Computed values

Sn2Ge2SSe3 in Pm, +2.25% shear strain between [001] and [100] | rVV10 | effective mass of electrons 0.33 m₀